When CsTlIn₂ICl₃ (P1) (ordered, space group P1, 45% unlike pairs) is calculated with r2SCAN, the formation energy from the elements is -1.2 eV atom⁻¹.
We ran MS1 on Ti₈Cr (I4/mmm) (remark: doubtful: it includes the strain energy of another functional's geometry) and found that its formation energy from the elements is 0.2 eV atom⁻¹.
When Al7P5As2 (R3m) is calculated with LDA (remark: doubtful: it includes the strain energy of another functional's geometry), the formation energy from the elements is -0.6 eV atom⁻¹.
When AgSb₂Se₄ (R-3m) is calculated with SCAN+rVV10, the formation energy from the elements is -0.2 eV atom⁻¹.